Crystal, Space group, Case, Method, Remark, Result
amorphous InGaZnO_x (In/Ga/Zn molar ratio 2/1/3), -, "In atom (bonded to 5 O; 2.79 Å from the defect) at interstitial H (charge +1; as a hydroxyl; nearest metals Zn at 2.4 Å, Zn at 2.5 Å, In at 2.5 Å, Ga at 2.7 Å and In at 2.7 Å)", LAK on r²SCAN geometries, "such values missed their lab check, which had only other elements; a learned potential made the glass; includes a lasting rearrangement of the glass", QCC C_Q for In-115 -216 MHz
"hydroxyl-covered m-HfO2(-111) with terminal OH at 2.3/nm², bridging OH at 2.3/nm² and H2O at 2.3/nm²", -, "C atom (bonded to H and 2 C, and to Hf of the surface) of intact adsorbed hexafluoroacetylacetone (enol), coverage 0.76 per nm²", HSE06 ΔSCF on r²SCAN+rVV10 geometries, "not checked against measurements; at best metastable, as a reacted form is lower; a bond of the surface opens", C 1s CLS (ref. C bonded to H and 2 C in Hhfac gas) -2.72 eV
ordered Hf0.5Zr0.5O2, Pc, "complex of a strontium dopant on a hafnium site and a tungsten dopant on a hafnium site, polar orthorhombic phase, Hf and Zr in alternate (001) planes, charge 0, atom: O with 1 W at 1.79 Å, 1 Zr at 2.32 Å and 1 Sr at 2.48 Å, 1.8 Å from the defect", HSE06 ΔSCF on r²SCAN geometries, such values missed their lab check, ΔEB(O 1s) relative to the same site in the perfect lattice 1.10 eV; ΔEB(O 1s) relative to the perfect-crystal O site average 0.86 eV
β-silicon nitride, -, "sulfur dopant on a nitrogen site, 2c (on the threefold axis) N site, charge -1, no free-carrier scattering, 1e20 defects/cm³", r²SCAN + T-matrix and Boltzmann transport, this method missed its lab check on dopants that give free carriers; this method makes the pure crystal's conductivity far too high, "average phonon-defect relaxation rate 1/τ at 2 THz, mass mismatch only 0.055 ns⁻¹; average phonon-defect relaxation rate 1/τ at 3 THz, mass mismatch only 0.40 ns⁻¹; average phonon-defect relaxation rate 1/τ at 4 THz, mass mismatch only 0.91 ns⁻¹; average phonon-defect relaxation rate 1/τ at 6 THz, mass mismatch only 11 ns⁻¹; average phonon-defect relaxation rate 1/τ at 8 THz, mass mismatch only 44 ns⁻¹; average phonon-defect relaxation rate 1/τ at 12 THz, mass mismatch only 25 ns⁻¹"
1L H-WTe2 on polar 1L CuInP2S6, -, "√3×√3 on 1×1 cells, rotated by 30°, the polar layer strained to fit, the polar layer's dipole away from H-WTe2, which lies on its side without the Cu", rev-vdW-DF2, not checked against measurements, valence band offset (H-WTe2's edge minus the polar layer's) 1.395 eV; valence band edge of H-WTe2 relative to the vacuum below the polar layer -4.629 eV; conduction band offset (H-WTe2's edge minus the polar layer's) 0.883 eV; conduction band edge of H-WTe2 relative to the vacuum below the polar layer -3.486 eV
Cl/Al(111) at a coverage of 10.9 atoms/nm², -, "recoil ejection of AlCl2 from the surface, kick along the outward normal to the group AlCl2 as a whole, which has 2 Al-Cl bonds to the surface and whose Al lies 1.96 Å below the highest atom, 0.83 nm² cell at 0 K, one trajectory after a recoil of 3.154 eV", r²SCAN molecular dynamics, -, potential energy change at 22.43 fs 0.54 eV; potential energy change at 47.59 fs 1.07 eV; potential energy change at 89.82 fs 1.39 eV; potential energy change at 179.43 fs 1.65 eV; potential energy change at 315.78 fs 1.99 eV; potential energy change at 494.98 fs 2.20 eV
amorphous GaZnO_x (Ga/Zn = 1/2), -, "Ga atom (neighbours O at 1.83, 1.87, 1.89 and 1.93 Å; nearest metal Zn at 2.76 Å), defect-free, quenched sample 7", r²SCAN, not checked against measurements; a learned potential made the glass, initial-state Ga 1s core-level binding energy shift relative to the Ga average in the defect-free film 0.45 eV
the aqueous cleavage of the Si-H bond of Si(SiH3)2(OH)-H (a cluster model of silicon) by OH⁻, -, "3 further explicit waters, etchant at 1 mol/L, associative path", DLPNO-CCSD(T)/CBS//B3LYP-D4 plus ωB97M-V/SMD solvation, this method missed its lab check, "G(first intermediate, adduct) − G(separated reactants) at 25 °C 18.5 kJ mol⁻¹; relative free energy of the bond-cleaved second intermediate bearing a new group on its center (25 °C, sum of isolated reactants set to zero) 36.3 kJ mol⁻¹"
amorphous GaZnO_x (Ga/Zn = 1/1), -, "Zn atom (bonded to 4 O; 4.00 Å from the defect) at interstitial H (charge -1; as H on metal; nearest metals Ga at 1.6 Å, Zn at 2.1 Å, Ga at 2.9 Å, Zn at 3.0 Å and Zn at 3.3 Å)", LAK on r²SCAN geometries, such values missed their lab check; a learned potential made the glass; usually not the lowest form at this charge, C_Q(⁶⁷Zn) 7.6 MHz
bare hex-La2O3(0001), -, "ordered monolayer of the thiol C6H6S (R-SH → RS* + H*, R = phenyl, H* on a surface anion)", r²SCAN+rVV10 on rev-vdW-DF2 geometries, "this kind of calculation missed its lab check; at one density or more, includes a rearrangement of the surface", "optimal packing density among 2.99, 3.74 and 4.99 (lowest energy per molecule) 3.74 molecules/nm²"
gaseous Al(OH)2, -, name: dihydroxoaluminium, binary-encounter-Bethe (BEB) theory on Hartree-Fock orbitals with an ωB97M-V threshold, this method missed its lab check, peak value of the total electron ionisation cross-section Q_ion 6.32 Å²
purple plague, Fm-3m, silver dopant on an aluminum site, r²SCAN, -, net Bader charge of silver -0.15 e; magnetic moment on the Ag atom 0 Bohr magnetons; Ω_rel 4.7 Å^3; minimum Ag-Au distance 2.74 angstrom; minimum Ag-Al distance 2.97 angstrom
clean (10-10) face of GaN, -, "reaction B(C2H5)3(g) → B(C2H5)2* + C2H5* (dissociative adsorption; B(C2H5)2 goes to the N atom and C2H5 to the Ga atom) at two top atoms that face each other across a trough (bare Ga and bare N), 1.32 nm² cell", transition-state theory on rev-vdW-DF2//r²SCAN+rVV10, r2SCAN+rVV10 missed its lab check on barriers, log10 k_ads→TS (k in s⁻¹) at 700 °C 10.2; log10 k_ads→TS (k in s⁻¹) at 900 °C 10.7; log10 k_ads→TS (k in s⁻¹) at 1100 °C 11.1
"Al3Sc(111)/SiO2(0001) coincidence interface (α-quartz, O-terminated), Ru on Sc site", -, "one solute atom per 0.87 nm², matched at 3:4 surface cells, rotated by 30°, SiO2 strained by 1.7% and 1.7%", r²SCAN, "this method missed its lab check; an idealized interface, with no sites tried inside the SiO2; the partner has distorted; a lower structure may exist; the conductor would break within itself first; the fracture surfaces are metastable; the bare oxygen-rich face may have a lower form", "change in ideal work of separation per segregant atom, Rice-Wang thermodynamic model, segregant on the Al3Sc fracture surface (negative if embrittling) -0.47 eV; ΔW_sep/A, solute on the Al3Sc fracture surface -0.09 J/m²"
amorphous Ga-Zn oxide (Ga:Zn = 2:1), -, "O atom (bonded to 3 Ga; 3.06 Å from the defect) at interstitial H (charge -1; as a hydroxyl; nearest metals Ga at 2.5 Å, Zn at 2.5 Å, Zn at 2.5 Å, Zn at 2.6 Å and Ga at 2.7 Å)", LAK on r²SCAN geometries, such values missed their lab check; a learned potential made the glass; metals trap two of the electrons; includes a lasting rearrangement of the glass, ¹⁷O C_Q 5.08 MHz
rutile-structured TiO2 with Ti-site co-substitution of 1 Be and 2 Sb per 16-f.u. supercell, -, "lowest arrangement found, stress-free, space group P1, the ideal rutile cell's axes a ≤ b", DFT-LDA, "not checked against measurements; the rutile cell is partly reconstructed; the rutile cell can't hold a distortion that may lower it; the cell is polar, so this may be a frozen ferroelectric's response; undoped rutile TiO2 comes out much too soft; includes local shifts around the defects", P_ionic from formal oxidation states 11.9 μC cm⁻²